Simulation summary

According to r2SCAN, interstitial H near the interface of HfO2/SiO2 on Si(001) (2.8 Å into the amorphous SiO2 from interface 3, the second interface of SiO2 with HfO2, bonded to 1 O at charge +1, bonded to 1 Si at charge -1) (remark: one site in one model; shallow levels aren't counted; includes a wider rearrangement of the stack; its rebonding leaves an atom further out short of a bond) has a charge state of lowest formation energy with EF at the silicon valence band edge of 1 e and a stable charge state at the Si CBM of -1 e.